Within r2SCAN meta-GGA, KCl3 (Pm-3n, cubic) is found to have a density of 2.62 g/cm³, a cohesive energy of 2.10 eV/atom and a states at Fermi level of 0.39 per eV per atom.
NaH2BCO5 (P-1) was studied in r2SCAN+rVV10, where its density equals 2.37 g/cm³, its energy above competing phases equals 47 meV/atom and its cohesive energy equals 5.15 eV/atom.
MgS2O6 (R-3, rhombohedral) was studied in r2SCAN meta-GGA, where its density equals 2.60 g/cm³, its energy above competing phases equals 32 meV/atom and its cohesive energy equals 4.51 eV/atom.
Tl2Cd2Hf3S9 (C2/m, monoclinic) was studied in r2SCAN+rVV10, where its density equals 6.73 g/cm³, its energy above competing phases equals 69 meV/atom and its cohesive energy equals 4.69 eV/atom.